First-principles data

| Compound | Case | Functional | Remark | Result |
|---|---|---|---|---|
| wurtzite GaN with Zn replacing Ga at the 180° domain wall on (10-10) | the zigzag inversion boundary IDB*, charge -1, one defect per 99 Å² of wall, wall moving held flat | LDA on r2SCAN+rVV10 geometries | not checked against measurements | energy barrier for moving the defect-free domain wall over the same wall area 3.459 eV |
| Sc_Hf at the 180° domain wall on (010) in polar orthorhombic Hf₀.₅Zr₀.₅O₂ (space group Pca2_1) | with the tetragonal pattern kept and the polar layers in register, cations ordered in planes that alternate along c, charge -1, defect at (0, 0, 0) of the non-polar parent's cell, one defect per 53 Å² of wall | r2SCAN+rVV10 | - | shortest bond length of Sc at its most favourable position at the domain wall 2.06 angstrom; AIM charge of Sc (Bader partitioning) at its optimal site at the domain wall 2.13 e; distance from Sc to its nearest bonded neighbour in the preferred domain 2.06 angstrom; AIM charge of Sc (Bader partitioning) in the domain of lowest energy 2.13 e |
| Ti(NMe2)4 adsorbed on θ-TaN(0001), with a full layer of NH in the places of the next N | coverage 1.12 per nm², intact | r2SCAN+rVV10 | an idealized termination | net Bader charge of the adsorbate 0.00 e; Δφ upon adsorption -0.04 eV |
| Cl substituting for Si at the (114)[1-10] symmetric tilt grain boundary in C11b MoSi2 | most stable site, one solute atom per 0.81 nm² | r2SCAN meta-GGA | - | nearest Mo neighbor distance of the Cl solute 2.31 angstrom; nearest Si neighbor distance of the Cl solute 2.73 angstrom; net Bader charge of the Cl solute -0.69 e; V_Vor(Cl solute) 16.4 Å^3 |
| Si(111), with one CH3 on each top Si atom | recoil ejection of Si from the surface, kick along the outward normal to the Si atom, which has 4 Si-Si bonds to the surface and lies 3.09 Å below the highest atom, 1.15 nm² cell at 0 K, one trajectory after a recoil of 16.5 eV | r2SCAN molecular dynamics | - | magnetic moment from the spin density inside the Si's atomic spheres at a simulation time of 5.14 fs 0.00 μ_B; magnetic moment from the spin density inside the Si's atomic spheres at a simulation time of 10.62 fs 0.00 μ_B; magnetic moment from the spin density inside the Si's atomic spheres at a simulation time of 15.57 fs 0.19 μ_B; magnetic moment from the spin density inside the Si's atomic spheres at a simulation time of 22.27 fs 0.16 μ_B; magnetic moment from the spin density inside the Si's atomic spheres at a simulation time of 30.32 fs 0.05 μ_B; magnetic moment from the spin density inside the Si's atomic spheres at a simulation time of 37.8 fs 0.12 μ_B |
| [AuI₃]²⁻(aq) | trigonal planar, singlet | ωB97M-V/SMD//B3LYP-D4 with 12 explicit outer waters | a species often fell apart among outer waters | combined IAO charge of all outer-sphere H2O molecules -0.38 e |
| clean TiN(100) versus NH₂/NH-terminated amorphous Si₃N₄ (4.3 and 4.3 nm⁻², respectively) | initial uptake of tricarbonyl(trimethylenemethane)ruthenium after the inhibitor acetylacetone (enol) (100 Pa; a full layer wherever it stays), precursor at 10 Pa | transition-state theory on r2SCAN+rVV10 (no better than guessing on published processes) | this method missed its lab check on sticking probabilities; first steps on ideal surfaces, not a film's selectivity; one patch of a glass that a learned potential made; the limits are for a further step that takes 1 s or no time; the slab has a lower form; this approach missed its lab check on selectivity; uptake on TiN(100) may be too low | lower limit of log10 of the uptake rate on TiN(100) over that on Si₃N₄ at 150 °C -29.4; lower limit of log10 of the uptake rate on TiN(100) over that on Si₃N₄ at 250 °C -24.2; lower limit of log10 of the uptake rate on TiN(100) over that on Si₃N₄ at 350 °C -20.6; upper estimate of the log10 relative uptake rate, TiN (100) versus Si₃N₄, at 150 °C -25.4; upper estimate of the log10 relative uptake rate, TiN (100) versus Si₃N₄, at 250 °C -19.1; upper estimate of the log10 relative uptake rate, TiN (100) versus Si₃N₄, at 350 °C -16.4 |
| the gas-phase reaction [In(NCO)3]2 → 2 In(NCO)3 | - | a collision-limit estimate on PBE0-D3(BJ) | not checked against measurements | log₁₀ of the upper-bound high-pressure-limit rate coefficient in s⁻¹ at 200 °C 0.2; log₁₀ of the upper-bound high-pressure-limit rate coefficient in s⁻¹ at 300 °C 3.4; log₁₀ of the upper-bound high-pressure-limit rate coefficient in s⁻¹ at 400 °C 5.7 |
| neutral Ag atom interacting with a neutral Cs atom in vacuum | lowest electronic state found, relative to the separate atoms | scalar-relativistic LDA | not checked against measurements | E_int at R = 2.4 Å -1.125 eV; E_int at R = 2.6 Å -1.718 eV |
| interstitial hydrogen in amorphous indium gallium zinc oxide (In:Ga:Zn = 10:1:1) | mean over sites | r2SCAN meta-GGA | a learned potential made the glass; not checked against measurements | lowest barrier for a single proton hop to another O in the +1 charge state 0.68 eV |
| amorphous Si₂N₂O at surface coverages of 1.7 nm⁻² for NH₂, 3.4 nm⁻² for OH and 3.4 nm⁻² for NH | band of the Si-O stretch of OH bonded to Si (mixed with the motion of the slab's own bonds; the higher in wavenumber of 2 such; 3 modes per cell), 1.2 nm² cell | rev-vdW-DF2 | one small patch, and a learned potential made the glass | mean internuclear distance r of the bonds taking part in the stretch 1.639 angstrom |
| bare NiSi(010), in the setting Pnma, whose b is the shortest axis | Cl atom (in Cl3Si; bonded to Si; one of 2 alike) of reacted SiCl4 (split into Cl3Si (on Ni and Si) and Cl (on Si)), coverage 0.89 per nm² | r2SCAN+rVV10 | the thin slab distorts; the surface is metastable, as it has a lower form; other products may be lower | length of the Cl–Si bond 2.04 angstrom; vertical position with respect to the top non-H surface atom prior to adsorption 3.6 angstrom |
| ferroelectric Pca2_1 HfO₂(001) film sandwiched between C-terminated TaC(111) electrodes under short-circuit conditions | 8 cation planes thick, rock-salt TaC strained to fit the film, single domain, polarization counted from cubic fluorite, planes counted from the interface that the polarization points away from | r2SCAN+rVV10 | not checked against measurements; an electrode reconstructed; an interface reacted | layer-averaged cation Bader charge (cation layer 7) 2.65 e; layer-averaged cation Bader charge (cation layer 8) 2.51 e |
| amorphous In-Zn-O with In:Zn = 1:3 | O atom (neighbours Zn at 1.88 Å (which has 3 O), Zn at 2.05 Å (4 O), Zn at 2.06 Å (4 O), In at 2.19 Å (6 O); 3.36 Å from the defect) at an O vacancy holding one H (charge +1; as H on metal; the missing O was bonded to 1 In and 3 Zn; nearest metals Zn at 1.9 Å, Zn at 1.9 Å, Zn at 2.5 Å, In at 2.7 Å and In at 3.3 Å) | LAK ΔSCF on r2SCAN geometries | not checked against measurements; a learned potential made the glass; the structure isn't a minimum in HSE06; without the cell's charged background, about 0.2 eV higher per unit of positive charge | ΔE_B(O 1s) with respect to the pristine-film O average 0.58 eV |
| Ga/Ta-substituted SrTiO₃ in the perovskite structure (1 Ti-site Ga and 1 Ti-site Ta per 8 f.u.) | lowest arrangement found, stress-free, space group R-3, pseudocubic axes a ≤ b ≤ c | DFT-LDA | not checked against measurements | lattice constant a 3.866 angstrom; b lattice parameter 3.866 angstrom; cell length c 3.866 angstrom; cell volume divided by the number of formula units 57.77 Å^3; average bond angle at anions shared by neighboring octahedra 168.7 degrees; maximum lattice angle deviation from 90° 0.1 degrees |
| pristine iridium (111) substrate | surface Ir atom (bonded to 9 Ir, and to C of the adsorbate; 0.1 Å above the adsorbate-free surface's top heavy atom; one of 2 alike) beside reacted GaMe3 (split into CH3Ga (on Ir) and 2 × CH3 (on Ir)), coverage 0.98 per nm² | RPBE ΔSCF on r2SCAN+rVV10 geometries | its lab check passed, but had no case like this; other products may be lower | E_B(Ir 4f7/2) (E_F = 0, calibrated to one experimental line) 60.50 eV; E_B(Ir 4f7/2) − E_B(substrate Ir 4f7/2) -0.31 eV |